Simulation summary

## amorphous multicomponent oxide with In, Ga and Zn cations in a mole ratio of 1:3:2, Zn atom (neighbours O at 1.90, 1.96, 1.98 and 2.05 Å; nearest metal Zn at 2.84 Å; 4.66 Å from the defect) at interstitial H (charge 0; as H on metal; nearest metals Zn at 1.6 Å, In at 2.2 Å, Ga at 2.5 Å, Ga at 3.1 Å and Ga at 3.2 Å)
DFT (r2SCAN) results
remark: a learned potential made the glass; the structure isn't a minimum in HSE06; this form is never the stable one in HSE06
s-channel spin population in the atom's projector augmented-wave sphere: -0.004 electrons
p-orbital spin population in the atom's PAW sphere: -0.003 electrons
l = 2 spin population in the atom's PAW augmentation sphere: 0.041 electrons

## hydroxylated monoclinic ZrO2(-111), with 4.5 bridging OH per nm², reaction O-H* + MoCl5 → O-MoCl4* + HCl at a full inhibitor layer of acetic acid (bound by AcOH + OH* → C2H3O2* + H2O; 4.5 per nm²), less one molecule per cell,, 1.33 nm² cell
optB88-vdW//r²SCAN+rVV10 results
remark: not checked against measurements; an unconfirmed saddle
E_TS relative to the separated reactants: -0.47 eV
activation barrier from the adsorbed state: 0.65 eV
change in transition-state energy on inhibition, inhibited minus uninhibited, most favourable site on each surface: 1.41 eV

## Si(111), with one H on each top Si atom, etch step (*Si)GeH2Cl → *SiCl + GeH2(g) (GeH2 leaving), 1.15 nm² cell
rev-vdW-DF2//r²SCAN+rVV10 results
remark: r2SCAN+rVV10 missed its lab check on barriers; the products lie above the transition state; the saddle covers only part of the step
activation energy barrier: 1.52 eV
overall activation energy with desorption included, taken as the largest climb from any state to a later one: 1.73 eV

## amorphous Al2O3 with 7.2 OH per nm², reaction SiMe3(NMe2) → SiMe3* + NMe2* (SiMe3(NMe2) = (dimethylamino)trimethylsilane), 1.11 nm² cell
HSE06-D3(BJ)//r²SCAN+rVV10 results
remark: not checked against measurements; one patch of a glass that a learned potential made; the slab has a lower form
energy change of reaction from isolated reactants to adsorbed products: 0.01 eV

## Ti(NH)I adsorbed on the N/Ti termination of TiN(100)
rev-vdW-DF2 results
nearest surface N distance from adsorbate Ti: 1.92 Å
shortest Ti_ads–Ti_surf distance: 2.81 Å
nearest surface Ti distance from adsorbate I: 3.11 Å
nearest surface Ti distance from adsorbate N: 2.07 Å
intra-adsorbate Ti–I bond length: 2.70 Å
intra-adsorbate Ti–N bond length: 1.82 Å

## SiH3N(CH3)2 adsorbed on Si-terminated ZrSi2(021) (axes c < a < b)
detailed balance with unit sticking on r²SCAN+rVV10//rev-vdW-DF2 results
remark: the same calculation in rev-vdW-DF2 missed its lab check on binding energies
log10 k_des(200 °C) in s⁻¹: 6.3
log10 k_des(300 °C) in s⁻¹: 8.5
log10 k_des(400 °C) in s⁻¹: 10.0

## gas-phase dissociative ionization e⁻ + ZnEt(SH) → Zn(SH)⁺ + C2H5 + 2 e⁻
r²SCAN-D4//ωB97X-D3(BJ) results
remark: not checked against measurements
0 K thermochemical threshold energy: 10.99 eV

## gas-phase reaction Pt(MeCp)Me3 + H2 → Pt(MeCp)HMe2 + CH4
transition-state theory on ωB97M(2)//PBE0-D3(BJ) results
remark: not checked against measurements; oxidative addition wasn't searched
log10 k_eff (s⁻¹) per molecule at 100 Pa co-reactant pressure and 200 °C: -17.5
log10 k_eff (s⁻¹) per molecule at 100 Pa co-reactant pressure and 300 °C: -13.7
log10 k_eff (s⁻¹) per molecule at 100 Pa co-reactant pressure and 400 °C: -11.1

## charge-compensated wurtzite GaN with 4.17% of the cation sites and 4.17% of the N sites vacant, monodomain state, Ga46N46 cell at its equilibrium lattice parameters
r²SCAN+rVV10 results
remark: not checked against measurements
piezoelectric coefficient d33: 2.8 pm/V
piezoelectric coefficient d31: -2.1 pm/V
piezoelectric coefficient d15: -3.9 pm/V
d33,f with in-plane substrate clamping, along c: 1.74 pm/V

## bare, unpassivated amorphous InGaZnO4, Si atom (in Cl5Si2; bonded to 2 Cl and Si, and to O of the surface) of reacted Si2Cl6 (split into Cl5Si2 (on O and Zn) and Cl (on Ga)), areal coverage of 0.86 per square nanometer
PBEsol ΔSCF on r²SCAN+rVV10 geometries results
remark: not checked against measurements; one small patch, and a learned potential made the glass; other products may be lower
Si 2p3/2 CLS vs. the Si site with 3 Cl and one Si as bonded neighbors in gas-phase Si2Cl6: -1.00 eV

## 4H-SiC, Hf_Si defect, 4H, Si(k) site, neutral charge state, defect concentration 1×10²⁰ cm⁻³, directionally averaged
r²SCAN + T-matrix and Boltzmann transport results
remark: this method missed its lab check
phonon thermal conductivity at 300 K with mean free paths limited to 20 nm by boundary scattering: 25.7 W/(m K)
phonon thermal conductivity at 300 K with mean free paths limited to 100 nm by boundary scattering: 53.9 W/(m K)
phonon thermal conductivity at 300 K with mean free paths limited to 1000 nm by boundary scattering: 80.9 W/(m K)

## an isolated pair of neutral Xe and Lu atoms, lowest electronic state found, head-on collision, by centre-of-mass energy
scalar-relativistic LDA results
remark: not checked against measurements
apsis of the collision at 1 eV: 2.519 Å
apsis of the collision at 3 eV: 2.246 Å
apsis of the collision at 10 eV: 1.918 Å
apsis of the collision at 30 eV: 1.607 Å
apsis of the collision at 100 eV: 1.274 Å
apsis of the collision at 300 eV: 0.997 Å

## [CrF2(OH)3(H2O)]²⁻ dianion in the aqueous phase, octahedrally coordinated, quartet spin state
B3LYP-D4/C-PCM with no outer waters results
max. harmonic vib. freq.: 3819 cm⁻¹

## In-As bond-breaking step in wet etching of InAs (modeled by the In(OH)2(H2O)-AsH2 cluster) by liquid water, hydrolysis in pure water, 3 additional explicit water molecules
ωB97M-V/SMD//B3LYP-D4 results
remark: this method missed its lab check; the change with temperature is unreliable; the metal has fewer neighbors than in many solids, so may react far more easily than its film; the metal may hold too few waters; ωB97M-V's barriers on metals are below measured ones
Gibbs free energy of activation ΔG‡ at 80 °C for the greatest climb from the reactants or any previously reached minimum: 108.4 kJ mol⁻¹
log10 of the Eyring rate constant per bond (s⁻¹) in pure water at 80 °C: -3.2
Gibbs free energy of activation ΔG‡ at 160 °C for the greatest climb from the reactants or any previously reached minimum: 123.9 kJ mol⁻¹
log10 of the Eyring rate constant per bond (s⁻¹) in pure water at 160 °C: -2.0

## Al3Sc (Pm-3m), H migration by the interstitial mechanism, no tunneling, under 1 bar of H2, as if the solution stayed dilute and no compound formed
r²SCAN+rVV10 + harmonic transition-state theory on rescaled r²SCAN geometries and vibrations results
remark: not checked against measurements
log₁₀ of the permeability Φ (atoms m⁻¹ s⁻¹) at 100 °C: 7.8
log₁₀ of the permeability Φ (atoms m⁻¹ s⁻¹) at 400 °C: 12.9
log₁₀ of the permeability Φ (atoms m⁻¹ s⁻¹) at 800 °C: 15.3

## Sn_Ga-H complex near the a-SiO2/a-InGaZnO4 interface, 6.3 Å deep in a-InGaZnO4, measured from interface 1
DFT (r2SCAN) results
remark: one site in one model; this method missed its lab check
length of the O-H bond, charge +2: 1.005 Å
harmonic O-H stretch frequency at charge +2: 2948 cm⁻¹
anharmonic O–H stretching frequency, charge state +2: 2507 cm⁻¹
harmonic ν(O-D) at q = +2: 2146 cm⁻¹
anharmonic O–D stretching-mode wavenumber (q = +2): 1921 cm⁻¹

## gas-phase reaction ZrCl3(OtBu) → ZrCl3(OH) + Me2C=CH2
CCSD(T)//PBE0-D3(BJ) results
remark: not checked against measurements
enthalpy of activation at 298 K (one step): 204.3 kJ mol⁻¹

## TiAl (P4/mmm), C trapped at a vacancy of Al, C next to 4 Ti and 1 Al
DFT (r2SCAN) results
remark: run without spin, though r2SCAN would give the crystal moments
smallest ħω of the three localized C modes in a rigid host lattice: 55 meV
intermediate ħω of the three localized C modes in a rigid host lattice: 81 meV
highest vibrational mode energy ħω of C (host atoms fixed): 81 meV

## initially unpassivated ruthenium (0001) surface with bromine adsorbed to an areal density of 4.0 atoms/nm², reaction Br(g) → Br(surface), cell area 0.76 nm²
RPBE//r²SCAN+rVV10 results
remark: r2SCAN+rVV10 missed its lab check
mean ΔE_rxn from zero up to this coverage: -3.04 eV

## Pt(111) with one Pt atom 2.3 Å below the surface replaced by Al
rev-vdW-DF2 results
height of Al relative to the top atomic plane of the clean surface: -2.21 Å
Al displacement from the ideal lattice site: 0.10 Å
shortest Al–Pt distance: 2.68 Å
net Bader charge of Al: 2.12 e
largest shift in a host atom's position: 0.09 Å

## gas-phase reaction WO2(OtBu)2 → WO2(OtBu) + OtBu
ωB97M-V//PBE0-D3(BJ) results
remark: not checked against measurements
DH_298 (bond dissociation enthalpy): 453.5 kJ mol⁻¹
ΔG_rxn at 298 K and 1 bar: 390 kJ mol⁻¹
ΔG_rxn at 500 K and 1 bar: 346 kJ mol⁻¹
ΔG_rxn at 700 K and 1 bar: 302 kJ mol⁻¹

## unsupported (001) nanosheet comprising 6 cationic layers of m-HfO2 (P21/c), each surface carrying 2 added H2O per 26 Å²
r²SCAN+rVV10 results
remark: not checked against measurements
layer-averaged bond length for cation layer 1 (layer 1 outermost, both faces averaged): 2.131 Å
layer-averaged bond length for cation layer 2 (layer 1 outermost, both faces averaged): 2.123 Å
layer-averaged bond length for cation layer 3 (layer 1 outermost, both faces averaged): 2.125 Å

## interstitial O at the coincidence interface of RuAl(110) with N-terminated TiN(111), one solute atom per 1.64 nm², matched at 13:21 surface cells, rotated by 11.3°, TiN strained by 1.7% and -1.2%
DFT (r2SCAN) results
remark: this method missed its lab check; an idealized interface, with no sites tried inside the TiN; the host has moments that may be an artifact
Rice-Wang change in work of separation per solute atom, solute on the TiN fracture surface (negative if embrittling): 0.77 eV
change in ideal work of separation per unit area on solute segregation, solute remaining on the TiN surface: 0.08 J/m²

## bare Ru(0001) versus amorphous Ta2O5 with 4.7 OH per nm², initial uptake of bis(ethylcyclopentadienyl)ruthenium after the inhibitor aniline (100 Pa; a layer with a one-molecule gap in each cell wherever it stays), precursor at 10 Pa
transition-state theory on r²SCAN+rVV10 (no better than guessing on published processes) results
remark: this method missed its lab check on sticking probabilities; first steps on ideal surfaces, not a film's selectivity; one patch of a glass that a learned potential made; the slab has a lower form; this approach missed its lab check on selectivity; uptake on Ru(0001) may be too high; uptake on Ta2O5 is rough
decadic logarithm of the uptake rate ratio r(Ru(0001))/r(Ta2O5) at 250 °C: 19.9
decadic logarithm of the uptake rate ratio r(Ru(0001))/r(Ta2O5) at 350 °C: 16.6